{"compound": "CaNiSi2", "space_group": "R-3m", "method": "PBEsol", "second-order elastic constant C13 [GPa]": 42.78, "second-order elastic constant C33 [GPa]": 110.7, "second-order elastic constant C44 [GPa]": 50.40, "direction-averaged ωp [eV]": 4.900, "basal-plane Drude plasma energy ħω_p [eV]": 5.324, "intraband plasma energy for polarisation parallel to the c axis [eV]": 3.914}
{"compound": "BeAlSiP3", "space_group": "Cc", "method": "evGW0@r²SCAN", "theoretical energy band gap [eV]": 2.42}
{"compound": "ordered NaSn0.5Ge0.5Br3", "space_group": "R3", "method": "EV93", "theoretical energy band gap [eV]": 1.95}
{"compound": "CaMgAsCl", "space_group": "R-3m", "method": "PBEsol+D3(BJ)", "remark": "doubtful: it relaxed to a cell whose proportions differ from the given one's by over 8%", "theoretical energy band gap [eV]": 2.00}
{"compound": "Cs2AuF", "space_group": "R-3m", "method": "HSE06", "theoretical minimum direct energy gap [eV]": 3.339, "reciprocal of the direction-averaged inverse hole effective mass [m_e]": 2.189, "GH [GPa]": 5.31, "VRH-averaged elastic modulus E [GPa]": 14.01, "second-order elastic constant C11 [GPa]": 16.95, "second-order elastic constant C12 [GPa]": 10.15}
{"compound": "BaGa2SiSe6", "space_group": "P1", "method": "PET-OMat-S (machine-learned potential)", "volume per atom [Å^3/atom]": 28.0}
{"compound": "PbCl4", "space_group": "C2/c", "system": "at 3 GPa", "method": "HSE06+D3(BJ)", "lowest zone-centre optic mode frequency (negative when imaginary) [cm^-1]": 39.58}
{"compound": "Mg2OS", "space_group": "Pmmn", "method": "evGW@r²SCAN", "theoretical energy band gap [eV]": 5.75}
{"compound": "InGa3Al4P8", "space_group": "R3m", "method": "PBEsol", "lowest zone-centre optic mode frequency (negative when imaginary) [cm^-1]": 37.40, "orientationally averaged electronic relative permittivity εr,∞": 9.482, "average lattice thermal conductivity at room temperature [W/(m K)]": 28.60, "lattice thermal conductivity perpendicular to the c axis at room temperature [W/(m K)]": 34.73, "average lattice thermal conductivity of the isotopically pure crystal at room temperature [W/(m K)]": 29.02, "isotropically averaged refractive index n(λ → ∞)": 3.079}
{"compound": "tetragonal PbTiO3", "space_group": "P4mm", "system": "+1.2% shear strain between [100] and [001]", "method": "PBEsol", "theoretical energy band gap [eV]": 1.72}
{"compound": "Mg2CdHgTe4", "space_group": "P3m1", "system": "+2% biaxial strain in the (0001) plane", "method": "PBEsol", "lowest zone-centre optic mode frequency (negative when imaginary) [cm^-1]": 21.41}
{"compound": "ordered Mg0.75Zn0.25O", "space_group": "C2/m", "method": "PET-OMat-S (machine-learned potential)", "volume per atom [Å^3/atom]": 9.8}
{"compound": "Mo2IrSi3", "space_group": "P4/mmm", "system": "+3% biaxial strain in the (110) plane", "method": "BEEF-vdW", "lowest zone-centre optic mode frequency (negative when imaginary) [cm^-1]": 32.03}
{"compound": "ordered Ba0.75Sr0.25Mg", "space_group": "Im-3m", "method": "HSE06", "mean density of states in a window of roughly ±0.4 eV centred on EF [states/eV per atom]": 0.844, "GH [GPa]": 12.32, "VRH-averaged elastic modulus E [GPa]": 29.63, "highest zone-center phonon frequency of the computed cell [cm^-1]": 154.9, "alloy formation enthalpy from the Pmma parent compounds BaMg and SrMg [meV atom⁻¹]": 7.482, "Poisson's ratio from the Hill-averaged bulk and shear moduli": 0.203}
{"compound": "BaTa2P2", "space_group": "I4/mmm", "method": "HSE06", "mean density of states in a window of roughly ±0.2 eV centred on EF [states/eV per atom]": 0.344}
{"compound": "Ni7Al", "space_group": "I4/mmm", "system": "+0.75% biaxial strain in the (100) plane", "method": "PET-OMat-S (machine-learned potential)", "lowest zone-centre optic mode frequency (negative when imaginary) [cm^-1]": 144.0}